Computed values

Within DFT (r2SCAN), tetragonal Sc2SiTe [I4_1/amd, no. 141] is found to have a calculated electronic band gap of 0.00 eV.
Within hybrid DFT (HSE06), orthorhombic Ag3AsSe4 [Pmn2_1, no. 31] is found to have a calculated electronic band gap of 0.93 eV.
Within DD-r2SCANH with spin-orbit coupling, orthorhombic CaLu2O4 [Cmcm, no. 63] is found to have a calculated electronic band gap of 5.89 eV.
Within G0W0 with spin-orbit coupling, rhombohedral HgZnS2 [R3m, no. 160] is found to have a calculated electronic band gap of 1.52 eV.
CaGaAlSe4 [I-4] was studied in hybrid DFT (HSE06), where its calculated electronic band gap equals 3.67 eV.
Within hybrid DFT (HSE06), orthorhombic CdSiAsP [I2_12_12_1, no. 24] is found to have a calculated electronic band gap of 1.83 eV.
Experiment gives YbPd (Pm-3m) a band gap of 0 eV (CsCl-type, a metal, no gap). Within DFT (r2SCAN), cubic YbPd [Pm-3m, no. 221] is found to have a calculated electronic band gap of 0.00 eV.
orthorhombic TlSrI3 [Cmcm, no. 63] was studied in rev-vdW-DF2, where its calculated electronic band gap equals 3.20 eV.
Within hybrid DFT (HSE06), BaRh2Si9 [C2/c] is found to have a calculated electronic band gap of 0.35 eV.
rhombohedral Bi6O8S [R-3, no. 148] was studied in r2SCANh, where its calculated electronic band gap equals 2.99 eV.
Within hybrid DFT (HSE06), hexagonal Al3BC3 [P6_3/mmc, no. 194] is found to have a calculated electronic band gap of 2.62 eV.
InSb3S6 [R3m] was studied in HSE06+D3, where its calculated electronic band gap equals 0.82 eV.
Within hybrid DFT (HSE06), tetragonal MnGa2O2F4 [P4_2/mnm, no. 136] is found to have a calculated electronic band gap of 2.51 eV.
Within r2SCANh, monoclinic Rb2TeS4 [P2_1/c, no. 14] is found to have a calculated electronic band gap of 2.54 eV.
Within DD-r2SCANH with spin-orbit coupling, defect chalcopyrite CdGa2Te4 is found to have a calculated electronic band gap of 1.88 eV.
rhombohedral Cd2SeS [R3m, no. 160] was studied in HSE06+D3, where its calculated electronic band gap equals 1.71 eV.